Simulation summary

We ran B2GP-PLYP-D3(BJ)//ωB97X-D3(BJ) on the gas-phase dissociative electron attachment e⁻ + GaHBr2 → GaBr2 + H⁻ (remark: not checked against measurements) and found that its thermodynamic energy threshold E_thr at 0 K is 2.58 eV. When the band of the bend of H bonded to Ge and Si (mixed with the bend of SiH bonded to three Si; the lower in wavenumber of 2 such; one mode per cell) at the reacting site after the step GeH3* → GeH* + H2(g) (at two bonded surface atoms (Si-GeH3 and Si-H)) on otherwise H-covered Si(110) (1.3 nm² cell) is calculated with PBEsol (remark: not checked against measurements; the product may have lower forms; rough, from few k-points), the sum of the two in-plane components of the infrared intensity per cell is 530 km/mol. We ran DD-PBE0 on a substitutional nitrogen impurity (N_O) in low-density (4.75 g cm⁻³) amorphous InGaZnO₄ (nearest neighbors of the original O atom: Ga (1.88 Å), Zn (2.01 Å), In (2.26 Å), In (2.45 Å), EF = EC, vs. ½N₂ and ½O₂) (remark: a learned potential made the glass; not checked against measurements, and a related check on crystals missed; one site in one model) and found that its E_f (q = +1) is 5.50 eV and its E_f (q = -1) is 2.83 eV. We ran TASK on r2SCAN geometries on bulk Si (Fd-3m) containing C_Si defects at a site fraction of 1.56% (7.7×10²⁰ cm⁻³) (non-SOC calculation, ordered array of neutral impurities, host at its undoped r2SCAN lattice constants) (remark: the same calculation in HSE06 missed its lab check) and found that its theoretical Eg(doped) − Eg(undoped), taken between host-like band edges is -0.008 eV. We ran ωB97M-V//ωB97X-D3(BJ) on the gas-phase dissociation AlCl(NEtMe)⁻ → AlCl⁻ + NEtMe (remark: not checked against measurements) and found that its E_diss at 0 K is 3.51 eV. When Cl substituting for one Si atom at a depth of 5.0 Å in Ni/Si-terminated NiSi(010) (indices refer to a cell with b < a < c) is calculated with rev-vdW-DF2 (remark: this method missed its lab check on pure metals), the ΔE for host + HCl(g) → host with Cl replacing one Si + ½ H₂(g) + Si(s) is 2.96 eV. When a Cu atom (in C5H7CuO2; bonded to O, and to 3 Ru of the surface) of the adsorbed product of the step Cu(acac)2 → Cu(acac)* + acac* on bare Ru(0001) (coverage 0.99 per nm²) is calculated with PBEsol ΔSCF on r2SCAN+rVV10 geometries (remark: its lab check passed, but had no case like this; its calibration, in a metal, may not carry over; the product may have lower forms; less sure for a transition metal in a compound), the Cu 2p3/2 XPS peak position on a Fermi-referenced binding-energy scale calibrated with one measured line is 932.10 eV. When Au2 Ba1 (P6/mmm) (r2SCAN lattice parameters and atomic positions) is calculated with HSE06, the ρ₀λ product along a (constant mean free path approximation) is 20.1 ×10⁻¹⁶ Ω m², the resistivity–mean free path product for transport along c, constant-λ approximation is 36.6 ×10⁻¹⁶ Ω m² and the ρ0λ from the directionally averaged conductivity in the constant-mean-free-path approximation is 23.7 ×10⁻¹⁶ Ω m². When tricarbonyl(trimethylenemethane)ruthenium adsorbed on a full inhibitor layer of butanethiol (bound by BuSH + OH* → C4H9S* + H2O; 5.6 per nm²), less one molecule per cell, on OH-covered Cu₂O(100) (5.6 bridging OH per nm²), a model for native Cu oxide (lateral cell area: 1.43 nm²) is calculated with rev-vdW-DF2//r2SCAN+rVV10 (remark: not checked against measurements), the E_ads of the molecule (negative = bound) is -0.48 eV. We ran HSE06 ΔSCF on an O atom (bonded to 2 Si at 1.61 to 1.65 Å with an angle of 148°; 2.2 Å from the defect's centre; 1.1 Å into the amorphous SiO2 from the Si0.75Ge0.25/SiO2 interface at the channel's upper face) at an O vacancy (charge 0; at the Si0.75Ge0.25/SiO2 interface at the channel's upper face) in a stack of HfO₂ with an interfacial layer of SiO₂ on Si₀.₇₅Ge₀.₂₅(001) strained to match silicon (remark: atoms' shifts narrowly missed their lab check; one small model of the interface; the alloy is an ordered stand-in) and found that its change in the same atom's O 1s binding energy on introducing the defect is -0.08 eV. When the gas-phase dissociative ionization e⁻ + CH2C≡CH → CH2C⁺ + CH + 2 e⁻ (parent molecule: propargyl radical) is calculated with CCSD(T)//ωB97X-D3(BJ) (remark: not checked against measurements), the thermodynamic energy threshold E_thr at 0 K is 17.95 eV. We ran rev-vdW-DF2 on the N-transfer step from adsorbed NHN to the W(110) surface, NHN* → NH* + N* (remark: not checked against measurements) and found that its reaction energy with each species adsorbed separately is -2.31 eV. When an extra Co atom in amorphous Si3N4 (charge +3, Fermi level at mid-gap, mean over cells' lowest sites) is calculated with r2SCAN+rVV10 on r2SCAN geometries (remark: not checked against measurements; a learned potential made the glass; charge or spin leaves the guest in some cells; the guest binds to a flaw of the glass in some cells; an electronic state is unsure), the formation energy in the Co-rich limit (bulk Co reference) is 4.75 eV and the solution energy with a gas-phase Co atom as reference is -0.15 eV. We ran r2SCAN+rVV10 on the reaction Cl(g) + H* → HCl(g) (abstraction by a radical) at a surface Ge atom on Ge(111):H (1.25 nm² slab cell) and found that its R(Cl-H) in the transition-state geometry, new bond is 1.90 angstrom, its TS bond length of the Ge–H bond that is cleaved is 1.60 angstrom and its lower bound on the imaginary frequency of the transition state is 473 1/cm. We ran RPBE//rev-vdW-DF2 on the reaction NbCp(CO)4(g) + 2 SiH4(g) → NbSi2(s) + 5/3 CH3CCH(g) + 4 CO(g) + 19/6 H2(g) (remark: this method missed its lab check, putting depositions too far uphill) and found that its electronic energy change of the reaction, ΔE is 3.64 eV, its free energy of reaction, ΔGr, at 200 °C and a partial pressure of 1 bar for each gas is -0.54 eV, its free energy of reaction, ΔGr, at 300 °C and a partial pressure of 1 bar for each gas is -1.35 eV and its free energy of reaction, ΔGr, at 400 °C and a partial pressure of 1 bar for each gas is -2.15 eV. We ran a collision-limit estimate on ωB97M(2)//PBE0-D3(BJ) on the gas-phase reaction InCl2(Me-amd) → InCl(Me-amd) + Cl (Me-amd: N,N'-dimethylacetamidinato) (remark: not checked against measurements) and found that its maximum possible log10 k∞ at 200 °C, k∞ in s⁻¹ is -26.7, its maximum possible log10 k∞ at 300 °C, k∞ in s⁻¹ is -19.0 and its maximum possible log10 k∞ at 400 °C, k∞ in s⁻¹ is -13.6. When Cl substituting for one Ir atom at a depth of 2.3 Å in Al/Ir-terminated IrAl(110) (relaxed Cl position: off-site) is calculated with BEEF-vdW on rescaled rev-vdW-DF2 geometries (remark: the same calculation in rev-vdW-DF2 missed its lab check on pure metals; metastable, as the impurity lies over 1 eV lower away from the site), the ΔE for host + HCl(g) → host with Cl replacing one Ir + ½ H₂(g) + Ir(s) is 4.52 eV and the segregation energy relative to the equivalent site 4.4 Å below the surface (negative if this site is favored) is -1.00 eV. We ran scalar-relativistic Hartree-Fock on a free pair of neutral neon and silicon atoms (lowest electronic state obtained, classical binary collision, repulsive part of the potential only, energy in the centre-of-mass frame) (remark: not checked against measurements) and found that its diffusion cross-section Q⁽¹⁾ at E = 100 eV is 2.20 Å², its diffusion cross-section Q⁽¹⁾ at E = 300 eV is 1.28 Å², its diffusion cross-section Q⁽¹⁾ at E = 1000 eV is 0.521 Å² and its diffusion cross-section Q⁽¹⁾ at E = 3000 eV is 0.207 Å². We ran r2SCAN+rVV10//rev-vdW-DF2 on the reaction Ru(dmbd)(CO)3(g) + 6 Al(CH3)3(g) → RuAl6(s) + dmbd(g) + 3 CO(g) + 18 CH3(g) (dmbd: 2,3-dimethylbutadiene) (remark: this method missed its lab check, putting depositions too far uphill) and found that its electronic energy change of the reaction, ΔE is 29.85 eV, its free energy of reaction, ΔGr, at 200 °C and a partial pressure of 1 bar for each gas is 18.62 eV, its free energy of reaction, ΔGr, at 300 °C and a partial pressure of 1 bar for each gas is 16.63 eV and its free energy of reaction, ΔGr, at 400 °C and a partial pressure of 1 bar for each gas is 14.67 eV. We ran HSE06 on substitutional nitrogen on the oxygen site adjacent to fluorine in an interstitial position in m-hafnia (charge -1, spin 1/2, on the O site with 3 Hf at a mean 2.08 Å, about C1 symmetry, nucleus: Hf with 7 O at 2.04 to 2.25 Å, 4.37 Å from the atom with the most spin) (remark: this charge is never the stable one; the isotropic part lacks core polarization) and found that its ¹⁷⁷Hf A-tensor eigenvalue of smallest magnitude is 6.54 MHz, its intermediate-magnitude principal value of the ¹⁷⁷Hf hyperfine tensor is 6.59 MHz and its principal component of A(¹⁷⁷Hf) with the largest absolute value is 9.76 MHz. When gaseous Ru(allyl)I (name: (allyl)iodoruthenium) is calculated with PBE0-D3(BJ)//ωB97X-D3(BJ) (remark: not checked against measurements; a ground state's spin is unsure), the IP_ad is 7.79 eV. We ran ωB97M-V//ωB97X-D3(BJ) on gaseous IrClBr2 (name: dibromochloroiridium) and found that its GS spin multiplicity is 3. When gaseous Ag(Me-amd)⁻ (doublet, rearranged, anion of: (N,N'-dimethylacetamidinato)silver) is calculated with ωB97X-D3(BJ), the Hirshfeld partial charge on silver is -0.25 e and the Hirshfeld ρs(Ag) is 0.89. When a Zn atom (neighbours O at 1.96, 2.00 and 2.01 Å; H at 1.70 Å; nearest metal Zn at 2.87 Å; 1.7 Å from the defect) at an O vacancy holding one H (charge +1; as H on metal; the missing O was bonded to 1 In and 4 Zn; nearest metals Zn at 1.8 Å, Zn at 2.2 Å, In at 2.2 Å, Zn at 2.6 Å and Zn at 2.7 Å) in amorphous In-Zn oxide (In:Zn = 1:5) is calculated with r2SCAN ΔSCF (remark: not checked against measurements; a learned potential made the glass; without the cell's charged background, about 0.2 eV higher per unit of positive charge), the Zn 2p XPS binding energy shift vs. the mean over Zn atoms in the defect-free film is 0.28 eV.